Simulation summary

| Crystal | Space group | Case | Functional | Remark | Result |
|---|---|---|---|---|---|
| wurtzite ZnO | P63mc | In on Zn's site next to a vacancy of Zn, net spin 2 μB at charge +1 and 1 μB at charge 0 | r2SCAN | one charge would lose its carrier to a band; depends on the cell's size; this method missed its lab check | (0/+) charge transition level above the VBM -0.13 eV; (0/+) charge transition level below the CBM 1.39 eV |
| HfZrO₄ (HZO) | No. 4 | Coᵢ center, ordered alloy | G₀W₀@r²SCAN + r²SCAN relaxation energies | a lower state may be missing; less sure for a partly filled d or f shell; the host's gap may be too narrow; not converged with the cell's size; not checked against measurements | (2+/3+) charge transition level above the VBM 1.93 eV; (−/0) charge transition level above the VBM 4.71 eV |
| cassiterite (tin dioxide) | - | Tc_Sn center, M_tot = 2 μ_B at q = +1, M_tot = 3 μ_B at q = 0 | r2SCAN | this method missed its lab check | (0/+) charge transition level above the VBM 0.97 eV; (0/+) charge transition level below the CBM 0.81 eV |
| monoclinic hafnium oxide | - | Nb_Hf–Si_Hf pair, total spin moment of 2 μB in the -1 charge state and 1 μB in the -2 charge state, with a metastable structure in the -1 charge state | HSE06 | may be a broken-symmetry spin state | (2−/−) charge transition level above the VBM 4.46 eV; (2−/−) charge transition level below the CBM 1.26 eV |
| MgZnO₂ | No. 26 | Sn_Zn center, ordered alloy | HSE06 | a charge may not be stable; the host's gap may be too narrow | (+/2+) charge transition level above the VBM 2.86 eV; (+/2+) charge transition level below the CBM 1.01 eV; (0/+) charge transition level above the VBM 3.07 eV; (0/+) charge transition level below the CBM 0.79 eV |
| bixbyite yttrium oxide | - | Zr_Y–Zr_Y pair, energetically preferred configuration in each charge state | DD-r²SCAN | its two charges lie on unlike sites or axes; not checked against measurements | (−/0) charge transition level above the VBM 6.17 eV; pressure dependence of the (0/-1) level above EV, d(ET − EV)/dP 26 meV/GPa; linear pressure coefficient of E_CBM − ε(0/-1) 3 meV/GPa |
| GaAl₃P₄ | No. 215 | Co_Ga center, ordered alloy | r²SCAN with HSE06 band edges | less sure for a partly filled d or f shell; this method missed its lab check | (0/+) charge transition level above the VBM 0.38 eV; (0/+) charge transition level below the CBM 1.93 eV; (−/0) charge transition level above the VBM 0.67 eV; (−/0) charge transition level below the CBM 1.63 eV |
| zinc-blende ZnS | F-43m | K on Zn's site | DD-RSH-CAM | this method missed its lab check | (−/+) charge transition level above the VBM 1.12 eV; (−/+) charge transition level below the CBM 2.97 eV |
| diamond (carbon) | - | Li_C center, M_tot = 1 μ_B at q = -2, M_tot = 0 μ_B at q = -3 | r2SCAN | an unsure charge correction; this method missed its lab check | (3−/2−) charge transition level above the VBM 3.83 eV; (3−/2−) charge transition level below the CBM 0.53 eV |
| beta-Ga2O3 | C2/m | C on O's site next to Ge on Ga's site, in its lowest form at each charge | DD-r²SCAN | its two charges lie on unlike sites or axes; not checked against measurements | (−/0) charge transition level above the VBM 4.38 eV; pressure dependence of the (0/-1) level above EV, d(ET − EV)/dP 26 meV/GPa; linear pressure coefficient of E_CBM − ε(0/-1) 19 meV/GPa |
| alpha-Al2O3 | R-3c | C on O's site next to a vacancy of O, net spin 0 μB at charge +2 and 1 μB at charge +1, in a metastable form at charge +1 | DD-r²SCAN | it has rearranged away from the named sites | (+/2+) charge transition level above the VBM 4.12 eV; (+/2+) charge transition level below the CBM 6.03 eV |
| monoclinic ZrO2 | P21/c | Ir on Zr's site, net spin 4 μB at charge +3 and 3 μB at charge +2 | DD-r²SCAN | the spin is unsure; the host itself traps this carrier about as well | (2+/3+) charge transition level above the VBM 0.69 eV; (2+/3+) charge transition level below the CBM 5.32 eV |